Formula	Symmetry	Case	Theory	Remark	Result
saddle point for the gas-phase SiH2F2 + BH3 → SiH3F + BH2F ligand-exchange reaction	-	on the singlet potential energy surface	ωB97X-D3(BJ)	-	incipient B–F bond distance 1.58 angstrom; Mayer bond order of the forming B-F bond 0.55
cubic Y2O3	Ia-3	Al on Y's site next to Zr on Y's site, charge -1, on the Y site with 6 O at 2.25 to 2.33 Å, atom: O with 1 Al at 1.86 Å, 1 Zr at 2.23 Å and 2 Y at 2.34 to 2.45 Å, 1.9 Å from the defect	HSE06 ΔSCF on r²SCAN geometries	such values missed their lab check	EB(O 1s) − EB(O 1s, perfect crystal) 0.11 eV
decomposition of adsorbed Si(CH3)3(OC(CH3)(CHC(CH3)(O))) to adsorbed acetylacetonate and adsorbed Si(CH3)3 on Cu(111)	-	acac: acetylacetonate	RPBE//rev-vdW-DF2	not checked against measurements	surface reaction energy ΔE, each adsorbate in its own cell 0.91 eV
surface step H2O* + F* → HF* + OH* on an Ru(0001) slab carrying 11.8 preadsorbed F atoms per nm²	-	supercell area of 1.02 nm²	harmonic transition-state theory on r²SCAN+rVV10//rev-vdW-DF2	the same calculation in rev-vdW-DF2 missed its lab check on clean surfaces' barriers	log10 of the forward rate constant in s⁻¹ at 200 °C, per site at unit coverages 4.4; log10 of the forward rate constant in s⁻¹ at 300 °C, per site at unit coverages 5.9; log10 of the forward rate constant in s⁻¹ at 400 °C, per site at unit coverages 6.9
Cu2O	Pn-3m	Cl on O's site next to interstitial H, charge 0, atom: Cu with 1 O at 1.96 Å, 1 Cl at 2.19 Å and 2 Cu at 2.41 to 2.52 Å, part of the defect	HSE06 ΔSCF on r²SCAN geometries	such values missed their lab check, which had only other elements	EB(Cu 2p) − EB(Cu 2p, perfect crystal) -0.08 eV
reaction in which HF, acting with the H3O⁺ cation, splits the Hf–O bond of Hf(OSiH3)2(OH)–OSiH3 (a cluster model of hafnium silicate) in water	-	3 further explicit waters, etchant at 1 mol/L, its parts already together, a second alternative to the lowest path found, a path on which the metal first binds the new group	PBE0-D3(BJ)/SMD//B3LYP-D4	this method missed its lab check; the metal has fewer neighbors than in many solids, so may react far more easily than its film; the metal may hold too few waters; ωB97M-V's barriers on metals are below measured ones; forms with a further bridge, which can be much lower, were left out	largest free energy barrier at 25 °C measured from the reactants or any preceding minimum 37.2 kJ mol⁻¹
α-alumina	R-3c, rhombohedral	Cl_O–Zn_Al, charge +1, spin 1/2, about C1 symmetry, nucleus: O with 3 Al at 1.87 to 2.03 Å, with the most spin	HSE06	-	p-orbital spin population in the atom's PAW sphere 0.612 electrons
cubic Al8SbAs7	F-43m, cubic	point defect K_i, ordered phase of the alloy	r²SCAN with HSE06 band edges + a hydrogenic model with r²SCAN's band mass	a lower state may be missing	(+/0) defect level above the top of the valence band 1.62 eV; donor ionization energy (+/0) 0.03 eV